We ran RPBE at r2SCAN's lattice on the (Hf_Al–Hᵢ) defect complex in rhombohedral lanthanum aluminate (charge state 0, C1 symmetry) and found that its hydrogen–hafnium bond distance in the defect center is 1.897 Å.